First-principles data

[HSE06 on r2SCAN+rVV10 geometries] α-PbO2-type TiO2 with 4 P for Ti and 1 Ti vacancy in 16 formula units, lowest in energy of the arrangements tried, cell shape and volume relaxed, space group P1 (remark: not checked against measurements; the α-PbO2-type cell is partly reconstructed; the α-PbO2-type cell's phonons weren't tested): theoretical band gap = 4.4 eV
[harmonic transition-state theory on rev-vdW-DF2] Ir(100) surface reaction C2(ad) → 2 C(ad) (remark: this method missed its lab check on barriers): log₁₀ of the forward rate constant kf (s⁻¹) at 200 °C = 1.0, log₁₀ of the forward rate constant kf (s⁻¹) at 300 °C = 3.2, log₁₀ of the forward rate constant kf (s⁻¹) at 400 °C = 4.6, log10 of the backward rate constant in site⁻¹ s⁻¹ at 300 °C and unit coverages = -8.1
[rev-vdW-DF2] bare Ni(111), ordered monolayer of the thiol C11H24S (R-SH → RS* + ½ H2, R = undecyl), 3.85 molecules per nm², 1 per cell (remark: this kind of calculation missed its lab check): z_max(molecules) − z_max(uncoated surface), excluding H atoms = 11.9 angstrom
[r2SCAN meta-GGA] Mo2C (Pbcn), interstitial Mn (remark: not checked against measurements): E_sol(Mn) vs. bulk Mn = 4.10 eV
[r2SCAN meta-GGA] non-crystalline In–Ga–Zn oxide with [In]:[Ga]:[Zn] = 2:3:1, Ga atom (bonded to 4 O; 3.55 Å from the defect) at an O vacancy holding one H (charge +1; as H on metal; the missing O was bonded to 2 Ga and 1 Zn; nearest metals Ga at 1.7 Å, Zn at 2.2 Å, Ga at 2.2 Å, Zn at 2.8 Å and Ga at 3.2 Å) (remark: such values missed their lab check; a learned potential made the glass; includes a lasting rearrangement of the glass): ⁷¹Ga quadrupole coupling C_Q (eQV_zz/h) = 18.6 MHz, electric-field-gradient (EFG) asymmetry η = 0.10
[HISS] C on Si's site near the interface of Al2O3 on 4H-SiC(0001), 0.6 Å into the 4H-SiC from interface 2, the C face, (000-1), of 4H-SiC against Al2O3, at a site bonded to 4 C (remark: one site in one model; includes a wider rearrangement of the stack; the same calculation in HSE06 missed its lab check): trap energy ET − EV for the +2/+1 transition, with EV of 4H-SiC = 1.79 eV, trap energy ET − EV for the +1/-1 transition, with EV of 4H-SiC = 1.99 eV
[r2SCAN+rVV10 on rev-vdW-DF2 geometries] (111) face of bare platinum, ordered monolayer of the sulfonic acid C18H38O3S (R-SO3H → RSO3* + ½ H2, R = octadecyl) (remark: this kind of calculation missed its lab check; at one density or more, includes a rearrangement of the surface): SAM packing density with the lowest energy per adsorbate (3.75 vs 4.28 vs 5) = 4.28 molecules/nm²
[HSE06 hybrid DFT] interstitial O in amorphous In-Ga-Zn-O with an In:Ga:Zn atomic ratio of 1:1:2, site hosting a peroxide anion at net defect charge 0, cation–O distances 1.93 Å (Ga) and 2.04 Å (Zn) for one atom, 1.89 Å (Ga) and 1.97 Å (Zn) for the other, electron chemical potential at the CBM, ½O₂ reference state (remark: a learned potential made the glass; not checked against measurements, and a related check on crystals missed; one site in one model): formation energy at charge -2 = -1.69 eV
[TASK on r2SCAN+rVV10 geometries] HfS2 (P-3m1) with Cl on 1.04% of the S sites (3.1×10²⁰ cm⁻³), bulk layered crystal, periodic array of neutral dopants, at the undoped r2SCAN+rVV10 lattice, no spin-orbit coupling (remark: the same calculation in HSE06 missed its lab check): Drude effective mass in the c direction of the dopant-free host with the same number of electrons in rigid bands = 2.86 m_e, optical effective mass for E ⊥ c (pure host, rigid bands, equal electron count) = 0.492 m_e
[r2SCAN meta-GGA] Ni in hcp Ru at the symmetric tilt grain boundary with boundary plane (202̄1) and rotation axis [12̄10], solute on the roomiest Ru site, 0.72 nm² of boundary per solute atom (remark: this method missed its lab check): solute segregation energy, referenced to a substitutional site in bulk Ru (negative values favour segregation) = -0.23 eV
[r2SCAN ΔSCF on r2SCAN+rVV10 geometries] clean wurtzite ZnO(101̄0), F atom (bonded to 2 Zn of the surface) of reacted ClF3 (split into ClF2 (on O and Zn) and F (on Zn)), adsorbate coverage of 0.75 per nm² (remark: not checked against measurements; other products may be lower): ΔBE F 1s vs. gaseous ClF₃ reference averaged over 3 F atoms bonded to Cl = -4.30 eV, F 1s CLS, initial-state component, relative to F bonded to Cl in ClF₃(g), 3-atom mean = -3.01 eV, fluorine 1s shift, final-state (screening) part, relative to F bonded to Cl in gaseous ClF₃, averaged over 3 such atoms = -1.29 eV
[LAK ΔSCF on r2SCAN geometries] amorphous InGaZnO₄ quenched at 3 K/ps, metal with a share of the trapped electrons at interstitial H (charge -1; with two electrons trapped on metals) (remark: not checked against measurements; a learned potential made the glass; some sites may ionize in a larger cell; most sites include a lasting rearrangement of the glass; most sites are probably less stable than at charge +1): 1-sigma scatter of the Ga 2p core-electron binding energy shift (ΔCEBE) across 11 sites where the atom concerned is gallium = 0.30 eV, 1-sigma scatter of the Zn 2p core-electron binding energy shift (ΔCEBE) across 6 sites where the atom concerned is zinc = 0.14 eV
[HSE06-D3(BJ)//r2SCAN+rVV10] hydroxylated α-cristobalite SiO₂(101) (single silanols, 4.9 OH/nm²), reaction B-O-H* + InMe3 → B-O-InMe2* + CH4 (next cycle's ligand exchange; following O-H* + BCl3 → O-BCl2* + HCl and then O-BCl2* + H2O → O-BCl(OH)* + HCl and then O-BCl(OH)* + H2O → O-B(OH)2* + HCl; the grafted B is bonded to one O of the surface), in-plane supercell area of 1.63 nm²: theoretical energy gap of the unreacted thin slab including surface states = 7.70 eV, E_HOMO (slab, vs. vacuum, before reaction) = -8.98 eV, vacuum-referenced LUMO level of the slab prior to the reaction = -1.28 eV, theoretical E_LUMO − E_HOMO of the thin slab in the TS configuration (surface states counted) = 5.77 eV
[rev-vdW-DF2] surface reaction CH₂CN_ads → CHCN_ads + H_ads on CoSi₂(110), Co/Si termination: breaking C-H bond distance at the TS = 1.75 angstrom, rigid-slab imaginary frequency at the first-order saddle point, given as a positive number = 735 cm^-1, q_Bader(ads) at the TS = -2.11 e, ZPE correction to Ea,fwd = -0.16 eV
[r2SCAN+rVV10] bare Ag(111), band of the antisymmetric N-C stretch of CH3 bonded to N (mixed with the rock of CH3 bonded to N; one mode per cell) at the reacting site after the step SiMe3(NMe2) → SiMe3* + NMe2*, 1.2 nm² cell (remark: the product may have lower forms): average bond length for the stretching mode = 1.457 angstrom, interatomic force constant along the bond axis, from the Cartesian Hessian = 19.0 eV/Å², fraction of the band's vibrational character from the assigned motion = 72 %
[HISS] wurtzite AlN (P63mc), Ca on Al's site next to a vacancy of Al, net spin 0 μB at charge 0 and 1 μB at charge -1 (remark: a lower electronic state was found; such values missed their lab check): lattice relaxation energy in charge state 0, starting from the relaxed structure of charge state -1 = 1.26 eV, Huang–Rhys factor for lattice relaxation after the charge-state change -1 → 0, evaluated in charge state 0 = 18, effective vibrational energy ħΩ of the charge 0 state along the 0/-1 configuration coordinate = 65 meV, lattice relaxation energy in charge state -1, starting from the relaxed structure of charge state 0 = 1.25 eV, Huang–Rhys factor for lattice relaxation after the charge-state change 0 → -1, evaluated in charge state -1 = 19, effective vibrational energy ħΩ of the charge -1 state along the 0/-1 configuration coordinate = 60 meV
[PBEsol on HSE06 geometries] wurtzite gallium nitride, V_Ga-Sc_Ga associate, charge 0, spin 3/2, about Cs symmetry, nucleus: Ga with 4 N at 1.93 to 1.95 Å, 1.93 Å from the atom with the most spin, mean of 2 alike: ⁶⁹Ga quadrupole coupling constant = 10.4 MHz, N↑ − N↓ in the atom's Voronoi cell = -0.002 electrons
[r2SCAN meta-GGA] NbN (P-6m2), C migration by the interstitial mechanism, at rest C takes a site of N and pushes that atom out, at the highest saddle for diffusion in three dimensions, C next to 3 Nb and 4 N: net Bader charge of carbon = -0.66 e, carbon atomic volume V from Bader partitioning = 7.3 Å3
[r2SCAN on HSE06 geometries] monoclinic gallium(III) oxide, N_O-Fe_Ga associate, charge +1, spin 5/2, on the Ga site with 6 O at a mean 2.00 Å and the O site with 3 Ga at a mean 1.87 Å, about Cs symmetry, nucleus: Ga with 6 O at 1.93 to 2.07 Å, 3.07 Å from the atom with the most spin, mean of 2 alike (remark: the isotropic part lacks core polarization; in a test radical the isotropic part was over 25% off the all-electron value): Fermi contact term for ⁶⁹Ga = 4.63 MHz, Ga-69 dipolar hyperfine constant A_dip (A∥ = A_iso + 2A_dip) = 0.72 MHz
[LAK on r2SCAN geometries] amorphous indium-gallium oxide (2:1 In:Ga), Ga atom (bonded to 4 O at 1.81 to 1.90 Å), pristine, quenched model 6 (remark: such values missed their lab check; a learned potential made the glass): ⁷¹Ga quadrupole coupling C_Q (eQV_zz/h) = 19.6 MHz
[GGA-PBEsol] polar o-Hf₀.₅Zr₀.₅O₂ co-doped on the cation sublattice with Sc (6.25%) and P (6.25%), zero stress, single Hf₁₄Zr₁₄Sc₂P₂O₆₄ SQS, single domain, axis 1 ∥ long axis, axis 3 ∥ P (fluorite reference) (remark: not checked against measurements; uncertain, as one strain is very soft; linear only in small strains): d31 = -0.9 pm/V, d32 = -4.0 pm/V, d15 = 2.7 pm/V, d24 = 10.6 pm/V
[HSE06-D3//r2SCAN+rVV10] EtSH adsorbed on bare amorphous HfO2, coverage 0.84 per nm², intact (remark: not checked against measurements; one small patch, and a learned potential made the glass; at best metastable, as a reacted form is lower in r2SCAN+rVV10): adsorption energy, negative when adsorption is favourable = -1.62 eV
[harmonic transition-state theory on rev-vdW-DF2] dissociation of adsorbed HCHO into adsorbed HCO and adsorbed H on the Si-terminated (021) surface of ZrSi₂ (c < a < b setting) (remark: this method missed its lab check on barriers): log₁₀ of the forward rate constant kf (s⁻¹) at 200 °C = 2.3, log₁₀ of the forward rate constant kf (s⁻¹) at 300 °C = 4.2, log₁₀ of the forward rate constant kf (s⁻¹) at 400 °C = 5.5, log10 of the backward rate constant in site⁻¹ s⁻¹ at 300 °C and unit coverages = 4.4, log10 of the reactive sticking coefficient at 300 °C = 0.0
[r2SCAN meta-GGA] zinc-blende gallium arsenide, V_As-Be_Ga associate, total magnetization (μB): 0 for q = 0, 1 for q = -1, metastable minimum for q = 0 (remark: one charge is never the lowest (negative U); such values missed their lab check): lattice relaxation energy in charge state 0, starting from the relaxed structure of charge state -1 = 0.34 eV, lattice relaxation energy in charge state -1, starting from the relaxed structure of charge state 0 = 0.47 eV